Computed values

the gas-phase ion-pair formation e⁻ + TiCl2(NH2)2 → TiCl(NH2)2⁺ + Cl⁻ + e⁻ by B2GP-PLYP-D3(BJ)//ωB97X-D3(BJ) (remark: not checked against measurements) → 0 K thermochemical threshold energy 7.93 eV
gas-phase dissociative ionization e⁻ + HfMe(OMe) → HfMe⁺ + OCH3 + 2 e⁻ by r2SCAN-D4//ωB97X-D3(BJ) (remark: not checked against measurements) → 0 K thermochemical threshold energy 11.16 eV
electron-impact ion-pair formation of Co⁺ and I⁻ from gas-phase CoI by ωB97M-V//ωB97X-D3(BJ) (remark: not checked against measurements) → 0 K thermochemical threshold energy 7.26 eV
the gas-phase dissociative ionization e⁻ + SiF(NHMe) → Si(NHMe) + F⁺ + 2 e⁻ by r2SCAN-D4//ωB97X-D3(BJ) (remark: not checked against measurements) → 0 K thermochemical threshold energy 23.72 eV
gas-phase dissociative ionization e⁻ + Ir(C5Me5)(C2H4) → Ir(C5Me5)⁺ + C2H4 + 2 e⁻ by ωB97M-V//ωB97X-D3(BJ) (remark: not checked against measurements) → 0 K thermochemical threshold energy 8.62 eV
the gas-phase dissociative ionization e⁻ + MoF3 → MoF2 + F⁺ + 2 e⁻ by B2GP-PLYP-D3(BJ)//ωB97X-D3(BJ) (remark: not checked against measurements) → 0 K thermochemical threshold energy 22.80 eV
electron-induced dipolar dissociation of gaseous CrOBr$_2$ into O⁻ and CrBr$_2$⁺ by B2GP-PLYP-D3(BJ)//ωB97X-D3(BJ) (remark: not checked against measurements; spin-contaminated) → 0 K thermochemical threshold energy 12.76 eV
gas-phase dissociative electron attachment e⁻ + Zn(OEt)2 → Zn(OEt) + OEt⁻ by B2GP-PLYP-D3(BJ)//ωB97X-D3(BJ) (remark: not checked against measurements) → 0 K thermochemical threshold energy 1.96 eV
gas-phase ion-pair formation e⁻ + C5Me5 → C10H14⁺ (SMILES C=C1C(C)=C(C)C(C)=C1C) + H⁻ + e⁻, parent molecule: pentamethylcyclopentadienyl radical by ωB97M-V//ωB97X-D3(BJ) (remark: not checked against measurements) → 0 K thermochemical threshold energy 8.50 eV
the gas-phase dissociative electron attachment e⁻ + Ca(OH)2 → Ca(OH) + OH⁻ by r2SCAN-D4//ωB97X-D3(BJ) (remark: not checked against measurements) → 0 K thermochemical threshold energy 2.93 eV
gas-phase ion-pair formation e⁻ + SiMe3Et → SiMe3⁺ + C2H5⁻ + e⁻ by PBE0-D3(BJ)//ωB97X-D3(BJ) (remark: not checked against measurements) → 0 K thermochemical threshold energy 10.20 eV
the gas-phase dissociative electron attachment e⁻ + SnCl(OH) → Sn(OH) + Cl⁻ by ωB97M-V//ωB97X-D3(BJ) (remark: not checked against measurements) → 0 K thermochemical threshold energy 0.57 eV